First-principles data

[PBEsol] Rh-Co compound Rh3Co4 (space group R3m, No. 160), (11-20)-oriented surface, 6.5 Å slab: work function = 4.56 eV